Computed values

[transition-state theory on ωB97M-V//PBE0-D3(BJ)] gas-phase reaction SnH3(NEt2) → SnH2 + HNEt2 (remark: not checked against measurements): decadic logarithm of k∞ in s⁻¹ at a temperature of 200 °C = -8.0, decadic logarithm of k∞ in s⁻¹ at a temperature of 300 °C = -4.2, decadic logarithm of k∞ in s⁻¹ at a temperature of 400 °C = -1.6